Simulation summary

optB86b-vdW on r2SCAN geometries gives a Ti substitutional in Ag (Fm-3m, No. 225) a local magnetic moment on Ti of 0.73 Bohr magnetons. DFT (r2SCAN) predicts that a pair of substitutional titanium atoms on the Co sublattice of Co (Fm-3m, No. 225) (108-site supercell, separation 4.98 Å, lattice-site separation 4.97 Å, 1 shared host neighbour(s), ferromagnetic alignment) has a local magnetic moment on Ti of 0.73 Bohr magnetons.